Calculated properties

Q: What does DFT-PBEsol give for triclinic Ge6PSi14Sn3 (space group P1, #1) (intermediate pair configuration)?
A: The pair interaction energy (negative = attractive) is 0.532 eV.

Q: What does MS0 give for a (110)-oriented orthorhombic AsCdPSr2 surface (space group Cmc2_1, #36) (12.6-Å-thick slab)?
A: The theoretical energy band gap is 0.90 eV.

Task: estimate the optB88-vdW result for a Ni-on-Zn substitution (NiZn) (next to 6 La and 3 Mg) in trigonal LaMgZn (space group P31m, #157) (1 in every 9 substituted) (remark: doubtful: it includes the strain energy of another functional's geometry).
Answer: energy of substitution 0.17 eV

Q: What does DFT-r2SCAN give for a Cd-on-Ga substitution (CdGa) (site 4 of 4) in tetragonal Ga7N2P5 (space group I-4m2, #119) (14.3% Cd-doped)?
A: The lattice constant a is 3.653 Å, the unit cell dimension c is 37.60 Å, the average of the 4 shortest interatomic distances from the doping site is 2.544 Å and the change in average atomic volume is 3.143 %.

Q: What does DFT-r2SCAN give for a (10-11)-oriented trigonal Na2P2Th surface (space group P-3m1, #164) (10.1-Å-thick slab)?
A: The electron affinity is 1.98 eV.

Task: estimate the HLE16 result for a (0001)-oriented trigonal bismuth trifluoride surface (space group P-3c1, #165) (3.6-Å-thick slab).
Answer: electron affinity 5.46 eV

Task: estimate the DFT-r2SCAN result for a (001)-oriented orthorhombic PtY3 surface (space group Pnma, #62) (9.7-Å-thick slab).
Answer: WF 3.38 eV

Q: What does DFT-r2SCAN give for a Fe-on-W substitution (FeW) in tetragonal ordered W0.5Mo0.5Ni (space group P4/mmm, #123) (1 in every 8 substituted)?
A: The lattice constant a is 3.706 Å, the unit cell dimension c is 3.756 Å, the average of the 12 shortest interatomic distances from the doping site is 2.614 Å and the change in average atomic volume is -0.738 %.

Task: estimate the RS-DDH result for the neutral Cd vacancy (VCd) (site 2 of 5) in monoclinic Cd7HgS7Se (space group Cm, #8) (periodic cell with 32 atoms) (remark: doubtful: the moment doesn't fit the electron count, so bands are partly filled on this k-mesh).
Answer: theoretical largest gap near E_F 1.301 eV, theoretical energy separation between the highest filled and lowest empty states 0.000 eV, net spin magnetic moment per cell 0.996 μ_B and largest single-site spin moment (m_max) 0.253 μ_B

Q: What does DFT-PBEsol give for a (110)-oriented cubic IrYb surface (space group Pm-3m, #221) (11.6-Å-thick slab) (remark: doubtful)?
A: The near-Fermi-level density of states (DOS, window half-width ≈ 0.2 eV) is 4.205 states/eV per atom.

Task: estimate the DFT-r2SCAN result for trigonal PdScSi (space group P31m, #157).
Answer: lattice constant a 6.571 Å and unit cell dimension c 3.934 Å

Q: What does rVV10 give for a sheet of Hf2Se3Te (space group Pm) (1 layer) (remark: doubtful: the gap is so narrow that the bands may be crossed or inverted)?
A: The theoretical energy band gap is 0.10 eV.